First-principles data

When ZnHg₃S₃Se in R3m is calculated with r2SCAN meta-GGA (remark: without LO-TO splitting), the top optical phonon is 312 cm⁻¹.